Calculated properties

compound  case  method  remark  result
isolated neutral Ca–Sn atom pair  pair energy minus the sum of the isolated-atom energies, lowest state found  scalar-relativistic ωB97M-V  not checked against measurements  interaction energy at a separation of 1.2 Å 76.70 eV; interaction energy at a separation of 1.3 Å 52.67 eV; interaction energy at a separation of 1.4 Å 36.16 eV; interaction energy at a separation of 1.5 Å 24.92 eV; interaction energy at a separation of 1.6 Å 17.27 eV; interaction energy at a separation of 1.8 Å 8.478 eV
isolated neutral F–Nb atom pair  pair energy minus the sum of the isolated-atom energies, lowest state found  scalar-relativistic ωB97M-V  not checked against measurements  interaction energy at a separation of 0.5 Å 754.3 eV; interaction energy at a separation of 0.6 Å 424.6 eV; interaction energy at a separation of 0.7 Å 236.7 eV; interaction energy at a separation of 0.8 Å 133.6 eV; interaction energy at a separation of 0.9 Å 77.02 eV; interaction energy at a separation of 1 Å 44.77 eV
isolated neutral N–Os atom pair  pair energy minus the sum of the isolated-atom energies, lowest state found  scalar-relativistic PBE0  not checked against measurements; lacks spin-orbit coupling, which matters here  interaction energy at a separation of 1.4 Å -3.477 eV; interaction energy at a separation of 1.5 Å -5.124 eV
isolated neutral Cl–Au atom pair  pair energy minus the sum of the isolated-atom energies, lowest state found  scalar-relativistic LDA  not checked against measurements  interaction energy at a separation of 1.3 Å 31.53 eV; interaction energy at a separation of 1.4 Å 18.31 eV; interaction energy at a separation of 1.5 Å 9.692 eV; interaction energy at a separation of 1.6 Å 4.123 eV; interaction energy at a separation of 1.8 Å -1.567 eV; interaction energy at a separation of 2 Å -3.485 eV
isolated neutral In–Ba atom pair  pair energy minus the sum of the isolated-atom energies, lowest state found  scalar-relativistic Hartree-Fock  not checked against measurements  interaction energy at a separation of 0.35 Å 9825.2 eV; interaction energy at a separation of 0.4 Å 6883.5 eV; interaction energy at a separation of 0.45 Å 4959.2 eV; interaction energy at a separation of 0.5 Å 3660.9 eV; interaction energy at a separation of 0.6 Å 2050.9 eV; interaction energy at a separation of 0.7 Å 1218.4 eV
single gas-phase pair of neutral Zr atoms  pair energy minus the sum of the isolated-atom energies, lowest state found  scalar-relativistic LDA  not checked against measurements  interaction energy at a separation of 0.8 Å 486.1 eV; interaction energy at a separation of 0.9 Å 304.8 eV; interaction energy at a separation of 1 Å 191.7 eV; interaction energy at a separation of 1.1 Å 119.8 eV; interaction energy at a separation of 1.2 Å 74.89 eV; interaction energy at a separation of 1.3 Å 45.60 eV
isolated neutral Tc–Hg atom pair  pair energy minus the sum of the isolated-atom energies, lowest state found  scalar-relativistic ωB97M-V  not checked against measurements  interaction energy at a separation of 1.5 Å 34.77 eV; interaction energy at a separation of 1.6 Å 23.97 eV; interaction energy at a separation of 1.8 Å 10.89 eV; interaction energy at a separation of 2 Å 4.714 eV; interaction energy at a separation of 2.2 Å 1.945 eV; interaction energy at a separation of 2.4 Å 0.651 eV
isolated neutral P–Rh atom pair  pair energy minus the sum of the isolated-atom energies, lowest state found  scalar-relativistic r2SCAN  not checked against measurements  interaction energy at a separation of 0.5 Å 1246.4 eV; interaction energy at a separation of 0.6 Å 712.7 eV; interaction energy at a separation of 0.7 Å 432.7 eV; interaction energy at a separation of 0.8 Å 268.8 eV; interaction energy at a separation of 0.9 Å 163.6 eV; interaction energy at a separation of 1 Å 97.85 eV
an isolated pair of neutral B and Cl atoms  lowest electronic state found, relative to the separate atoms  scalar-relativistic LDA  not checked against measurements  interaction energy at a separation of 0.7 Å 99.51 eV; interaction energy at a separation of 0.8 Å 62.33 eV; interaction energy at a separation of 0.9 Å 36.15 eV; interaction energy at a separation of 1 Å 19.02 eV; interaction energy at a separation of 1.1 Å 8.279 eV; interaction energy at a separation of 1.2 Å 1.735 eV
isolated neutral S–Cr atom pair  pair energy minus the sum of the isolated-atom energies, lowest state found  scalar-relativistic PBE0  not checked against measurements  interaction energy at a separation of 1.1 Å 40.88 eV; interaction energy at a separation of 1.2 Å 25.82 eV; interaction energy at a separation of 1.3 Å 15.49 eV; interaction energy at a separation of 1.4 Å 8.720 eV; interaction energy at a separation of 1.5 Å 4.276 eV; interaction energy at a separation of 1.6 Å 1.165 eV
an isolated pair of neutral Be and La atoms  lowest electronic state found, relative to the separate atoms  scalar-relativistic ωB97M-V  not checked against measurements  interaction energy at a separation of 0.125 Å 10280.5 eV; interaction energy at a separation of 0.15 Å 7498.0 eV; interaction energy at a separation of 0.2 Å 4364.5 eV; interaction energy at a separation of 0.25 Å 2715.5 eV; interaction energy at a separation of 0.3 Å 1789.8 eV; interaction energy at a separation of 0.35 Å 1244.8 eV
isolated neutral Be–Ir atom pair  pair energy minus the sum of the isolated-atom energies, lowest state found  scalar-relativistic Hartree-Fock  not checked against measurements  interaction energy at a separation of 0.45 Å 673.3 eV; interaction energy at a separation of 0.5 Å 491.2 eV; interaction energy at a separation of 0.6 Å 276.2 eV